Computed values

| compound | symmetry | functional | result |
|---|---|---|---|
| CrWHS4 | P3m1 | r2SCAN+rVV10 | density 5.26 g/cm³; cohesive energy 4.53 eV/atom |
| CaPb4Er4S11 | C2/m | PBEsol | density 6.58 g/cm³ |
| PbLuCuSe2S | Pnma | r2SCAN | density 7.41 g/cm³; energy above competing phases 19 meV/atom; cohesive energy 4.36 eV/atom |
| Sc6RhTe2 | P-62m | r2SCAN+rVV10 | density 5.32 g/cm³; energy above competing phases -2 meV/atom; cohesive energy 4.89 eV/atom; states at Fermi level 0.91 per eV per atom |
| La2GeBr2 | P-3m1 | r2SCAN+D4 | density 5.00 g/cm³; energy above competing phases -11 meV/atom |
| Mo2Se3S | P-6m2 | r2SCAN+rVV10 | density 5.81 g/cm³; energy above competing phases 27 meV/atom; cohesive energy 4.65 eV/atom |
| Sc2TaAlC2 | P6_3/mmc | r2SCAN | density 6.00 g/cm³; energy above competing phases 23 meV/atom; cohesive energy 6.52 eV/atom; states at Fermi level 0.35 per eV per atom |
| Lu3YSn2C2 | P3m1 | r2SCAN | density 8.65 g/cm³; energy above competing phases 22 meV/atom; cohesive energy 5.56 eV/atom; states at Fermi level 0.27 per eV per atom |